MgCuGe (P4/nmm) by r2SCAN -> density 5.45 g/cm³, energy above competing phases 4 meV/atom, cohesive energy 3.36 eV/atom, states at Fermi level 0.28 per eV per atom
RhTe3 (Pnnm) by r²SCAN+D4 -> density 7.63 g/cm³, energy above competing phases 38 meV/atom, states at Fermi level 0.50 per eV per atom
GePBr (P3m1) by r²SCAN+rVV10 -> density 4.02 g/cm³, cohesive energy 3.29 eV/atom
NH4CuMoS4 (I-4) by r²SCAN+rVV10 -> density 2.99 g/cm³, energy above competing phases 29 meV/atom, cohesive energy 3.81 eV/atom; vs experiment: density = 2.93 g/cm³ (tetragonal, X-ray density, X-ray powder diffraction)